NiAs-type barium oxide (P63/mmc, No. 194) / HSE06 hybrid DFT / theoretical smallest direct gap: 3.721 eV [observed: BaO (NaCl type, Fm-3m): smallest direct gap 3.98 eV (single crystal, 2 K, direct gap at X point)]
tetragonal NiCaGeSi2 (I4mm, No. 107) / r2SCAN meta-GGA / volume: 16.6 Å³ per atom